Simulation summary

We ran r²SCAN on the Ta-Ga-Sn compound Ta5Ga2Sn (space group Fmmm) and found that its formation energy per atom is -0.24 eV per atom. We ran r²SCAN on the Sr-Ni-Cd compound SrNi2Cd (space group Pmma) and found that its theoretical density is 6.71 g/cc, its decomposition energy (negative if stable) is 60 meV atom⁻¹, its crystal binding energy relative to isolated atoms is 3.15 eV per atom and its electronic density of states at the Fermi level N(E_F) is 0.66 per eV per atom. We ran r²SCAN on the Pd-In compound PdIn2 (space group Fm-3m) and found that its minimum surface energy among terminations of the (001) plane is 0.734 J/m2. When Ag on Mg's site in Mg2Si2As3P (space group C2) is calculated with the study of a defect (r²SCAN, along one configuration coordinate), the FWHM of the defect emission band at 300 K is 0.20 eV and the Huang–Rhys parameter S of the defect center is 3.4. We ran r²SCAN+rVV10 on the (001) surface of NbNi3 (space group Pmmn) (no spin) and found that its γ_surf is 2.70 J/m2. When the (0001) facet of Li-Ti-Rh compound LiTi3Rh4 (space group R-3m) is calculated with r²SCAN, the γ_surf is 1.74 J/m2. We ran a fit to the RPA's screening (on r²SCAN's bands) on CsCu3S2 (space group P-3m1) and found that its inverse range of the dielectric screening is 1.16 Å⁻¹. When lithium tantalum tungsten oxide (LiTaWO6) (space group R3) is calculated with r²SCAN+rVV10, the bulk modulus is 98 GPa. We ran r²SCAN on neodymium iridium oxide (Nd5Ir2O12) (space group C2/m) (remark: 4f moments left out) and found that its net magnetization is 0.00 μ_B/atom. When the (023) facet of hafnium tantalum nitride (HfTa2N4) (space group Cmcm) is calculated with RPBE, the E_ads(H) from RPBE is -0.928 eV. We ran r²SCAN+rVV10 on ordered Hg0.125Cd0.875Te(100) (space group F-43m) and found that its γ_surf is 0.44 J/m2. We ran r²SCAN on the Y-Mg-Sn compound YMgSn2 (space group I-42m) and found that its net magnetization is 0.00 μ_B/atom.